crystal & symmetry & theory & elastic stiffness coefficient c$_{33}$ [GPa] & elastic stiffness coefficient c$_{44}$ [GPa] & polycrystalline Poisson's ratio ν (Hill average) & v$_{L}$ (polycrystal) [km s⁻¹] & polycrystalline transverse sound velocity [km s⁻¹] & Debye temperature from elastic constants [K] \\
\hline
Zr$_{2}$Ta$_{2}$Rh & I4/mmm, no. 139 & PBEsol & 237.9 & 62.77 & 0.349 & 4.526 & 2.181 & 277.5 \\
Ba$_{3}$SnN & P6$_{3}$/mmc, no. 194 & PBEsol & 69.79 & 3.70 & 0.333 & 2.614 & 1.307 & 136.5 \\
ordered Ba$_{1.5}$Ca$_{0.5}$Mg & P4/mmm, no. 123 & PBEsol & 20.10 & 16.63 & 0.232 & 2.980 & 1.761 & 165.9 \\
Ti6PtGe2 & P-62m & PBEsol & 176.1 & 90.78 & 0.297 & 5.774 & 3.103 & 409.1 \\